First-principles data

Boltzmann equation in the hybrid HSE06 run on Cd3SiO5 (P4/nmm) finished: mean relative phonon linewidth at 300 K (BTE, HSE06) = 27.09 %
Boltzmann equation in the hybrid HSE06 run on MgCr2O4 (Fd-3m), temperature: 300 finished: mean relative phonon linewidth at 300 K (BTE, HSE06) = 0.40 %, HSE06 BTE fraction of phonon thermal conductivity arising from intermode tunneling at 300 K = 1.00 %
Boltzmann equation in the hybrid HSE06 run on Y2GaSe (Cmcm, no. 63), temperature: 300, grain: 1 finished: mean relative phonon linewidth at 300 K (BTE, HSE06) = 0.58 %, HSE06 BTE fraction of phonon thermal conductivity arising from intermode tunneling at 300 K = 2.56 %
Boltzmann equation in the hybrid HSE06 run on TaNbO5 (Pnma, no. 62) finished: mean relative phonon linewidth at 300 K (BTE, HSE06) = 9.27 %
Boltzmann equation in the hybrid HSE06 run on CaTa4VO12 (P1), temperature: 300 finished: mean relative phonon linewidth at 300 K (BTE, HSE06) = 2.97 %, HSE06 BTE fraction of phonon thermal conductivity arising from intermode tunneling at 300 K = 16.45 %
Boltzmann equation in the hybrid HSE06 run on In2SnTe (I-42d, no. 122), temperature: 300 finished: mean relative phonon linewidth at 300 K (BTE, HSE06) = 1.84 %, HSE06 BTE fraction of phonon thermal conductivity arising from intermode tunneling at 300 K = 2.37 %
Boltzmann equation in the hybrid HSE06+D3 run on tetradymite Bi2Te2S, temperature: 300 finished: mean relative phonon linewidth at 300 K (BTE, HSE06) = 2.14 %, HSE06 BTE fraction of phonon thermal conductivity arising from intermode tunneling at 300 K = 4.34 %
Boltzmann equation in the hybrid HSE06 run on AlVO3 (R-3, no. 148), temperature: 300 finished: mean relative phonon linewidth at 300 K (BTE, HSE06) = 0.98 %, HSE06 BTE fraction of phonon thermal conductivity arising from intermode tunneling at 300 K = 2.08 %